Calculated properties

When the (001) surface plane of TlFeBr$_4$ [Pnna] (5.1 Å slab) is calculated with r2SCAN (remark: not the ground state), the electron affinity is 5.2 eV.
We ran r2SCAN+D3(BJ) on a nanosheet of ZrSnSSe$_3$ [Pm] (2L) (remark: doubtful) and found that its electron affinity is 5.4 eV.
We ran AM05 on the (11$\bar{2}$0) surface plane of Mg$_2$Pb$_3$S$_3$Se$_2$ [R$\bar{3}$m] (6.0 Å slab) and found that its electron affinity is 4.1 eV.
When a sheet of Hf3Zr2S2Se8 [Cm] (2 layers) is calculated with HSE06+D3(BJ), the electron affinity is 5.0 eV.
When a nanosheet of ordered SnTe$_{0.25}$S$_{1.75}$ [P3m1] (1L) is calculated with r2SCAN (remark: doubtful), the electron affinity is 5.3 eV.
We ran PBEsol on the (001) surface of ScTaO4 [P21] (5.1 Å film) and found that its electron affinity is 1.4 eV.
We ran WC on the (010) surface plane of Al$_3$PAs$_2$ [Imm2] (11.9 Å slab) and found that its electron affinity is 4.3 eV.
We ran HSE06 on the (100) surface of CaTiF6 [C2/m] (8.2 Å film) and found that its electron affinity is 4.0 eV.
When the (110) surface plane of ordered Cd$_{0.75}$Hg$_{0.25}$O [Pmn2$_1$] (9.6 Å slab) is calculated with HISS, the electron affinity is 5.1 eV.
We ran TASK on a nanosheet of HfZr$_2$S$_3$Se$_3$ [Cm] (2L) (remark: doubtful) and found that its electron affinity is 4.8 eV.
We ran HSE06 on the (010) surface plane of TiGa$_2$F$_8$ [C2/m] (10.3 Å slab) and found that its electron affinity is 5.1 eV.
We ran HSE06 on the (100) surface plane of YBO$_2$Se [Cmc2$_1$] (8.4 Å slab) and found that its electron affinity is 2.0 eV.